diffusion of the interstitial N along the Σ9 (221)[1-10] symmetric tilt grain boundary in CsCl-type NiAl | DFT-PBEsol (remark: not checked against measurements) | migration barrier along [1-10] 0.69 eV | migration barrier along [11-4] 1.45 eV | lowest-direction migration energy relative to bulk 0.18 eV | migration barrier in the easiest direction minus the bulk's, plus the segregation energy -1.10 eV
Ti<sub>2</sub>N [P4<sub>2</sub>/mnm], vacancy-mediated migration of Sb, occupying the Ti lattice site, associated with a missing Ti atom | DFT-r2SCAN (remark: not checked against measurements; activation energies built on it missed their lab check) | barrier to long-range 3D migration 2.80 eV | maximum saddle-point energy of the dopant-moving jumps, with the lowest dopant–vacancy pair as zero 2.21 eV
ZrN [Fm-3m], Rh<sub>i</sub> migration | optB86b-vdW on r2SCAN geometries (remark: not checked against measurements) | barrier to long-range 3D migration 0.48 eV | solution energy at the highest saddle point, relative to bulk Rh 8.38 eV | energy cost of the true interstitial over the most stable form, where it replaces a host atom on its site 0.30 eV | diffusion barrier between interstitial sites, excluding paths that rest on a host atom's site 0.18 eV
zinc-blende GaAs [F-43m], Ni<sub>i</sub> migration, path: the lowest for long-range travel, charge 0 | DFT-r2SCAN | migration energy 0.47 eV